At the r2SCAN level, the (001) face of Sc2ZrCu (P4/mmm) (outermost layer Zr, subsurface Sc) shows a vacuum work function of 3.4 eV.

According to r2SCAN, a neutral gallium monovacancy in Pr2NiGa12 (P4/nbm) (Wyckoff site 4g, x = 0.25, y = 0.25, z = 0.34, gallium-rich environment) has a formation enthalpy of 0.6 eV.

At the r2SCAN+rVV10 with HSE06 band edges level, Se on Te's site in AgInTeSe (Cc) (in the growth that favours it most) shows a defect formation energy at the valence band maximum (q = 0) of 0.05 eV.

At the r2SCAN level, a substitutionally disordered alloy of (Ag0.125Cu0.875)2CdGeS4 (Pmn21) shows a mean Ag–S NN distance of 2.51 Å and a mean Cu–S NN distance of 2.30 Å.